DFT results

[r2SCAN] Au3Y2La3 (Immm, no. 71): formation energy = -0.64 eV/atom
[r2SCAN] Sn4PdRh3 (Pm, no. 6): formation energy = -0.50 eV/atom
[r2SCAN] ZnTi2N (R-3m, no. 166): formation energy = -1.14 eV/atom
[r2SCAN] PdNa3As3 (C2/m, no. 12): formation energy = -0.51 eV/atom
[r2SCAN] In2Rh3Ba (P6/mmm, no. 191): formation energy = -0.43 eV/atom
[r2SCAN] TaMgLaCaO6 (Pc, no. 7): formation energy = -3.40 eV/atom
[r2SCAN] NpBa2RbO5 (Immm, no. 71): formation energy = -2.95 eV/atom
[r2SCAN] Rh3GdSi2 (P6/mmm, no. 191): formation energy = -1.06 eV/atom
[r²SCAN+rVV10] Sr2NAt (R-3m, no. 166): formation energy = -1.22 eV/atom
[r2SCAN] Ga3Au4La2Ge (P-4m2, no. 115): formation energy = -0.72 eV/atom
[r²SCAN+rVV10] ScSAt (Pmmn, no. 59): formation energy = -1.76 eV/atom
[r2SCAN] EuNaSiO4 (Pnma, no. 62): formation energy = -2.94 eV/atom
[r²SCAN+rVV10] TaTl2Br4Cl2 (C2/m, no. 12): formation energy = -1.17 eV/atom
[r2SCAN] NbGaSr2O6 (C2/m, no. 12): formation energy = -2.98 eV/atom
[r2SCAN] ZnRu10Nb5B4 (P4/m, no. 83): formation energy = -0.50 eV/atom
[r2SCAN] Sn2Au5Ag5 (C2/m, no. 12): formation energy = -0.04 eV/atom
[r²SCAN+rVV10] ZrSn2Cl8 (C2/m): formation energy = -1.61 eV/atom
[r2SCAN] InCrZr2 (P4/mmm, no. 123): formation energy = -0.08 eV/atom
[r2SCAN] ThCr2Si2-type Ni2KSe2 (I4/mmm, no. 139): formation energy = -0.63 eV/atom
[r²SCAN+rVV10] UCa2K3S6 (C2/m, no. 12): formation energy = -1.95 eV/atom
[r2SCAN] ZnIr2Zr3 (Pmma, no. 51): formation energy = -0.72 eV/atom
[r2SCAN] MnIr3 (Cmmm): formation energy = -0.24 eV/atom
[r2SCAN] SnPtMg3 (C2/m, no. 12): formation energy = -0.47 eV/atom
[r2SCAN] Pd2Sc3 (P4/mbm, no. 127): formation energy = -0.70 eV/atom